DFT results

IrNi3CuAl5 [P4mm], (110) surface, 4.1 Å film by PBEsol -> theoretical bandgap 0.00 eV
Sc3PdGa5 [P-62m], Pb dopant on a Ga site (Pb_{Ga}) (12-fold site), doped with 20% lead by r2SCAN -> density of states N(E) averaged over approximately E_F ± 0.4 eV 0.403 states/eV per atom
AgNCO [P21/m], As dopant on a C site (As_{C}), sublattice concentration 1/8 by LDA -> total spin magnetic moment of the cell 1 μ_B, largest atomic spin magnetic moment 0.243 μ_B
antimony selenoiodide [P21/c], Te dopant on an I site (Te_{I}), sublattice concentration 1/12 by rev-vdW-DF2 -> substitution energy E_sub 1.67 eV
CoNi2Cu3Al6 [Cmmm], Au substituting for Ni, 1 in 4 by PBEsol -> density of states N(E) averaged over approximately E_F ± 0.4 eV 0.298 states/eV per atom, spin polarization near the Fermi level -5.02 %
TlHfS2F [P21/m], (100) surface, 15.0 Å film by HSE06 -> ionization energy 6.58 eV
BiSbSeTe2, sheet by LDA (remark: doubtful) -> electron affinity χ 4.82 eV
ordered In0.25Al0.75As0.75Sb0.25 [C2], neutral missing As atom (v_{As}) (next to 2 Al and 2 In), supercell of 48 atoms by HSE06 -> theoretical energy of the lowest unoccupied state relative to the highest occupied state 0.000 eV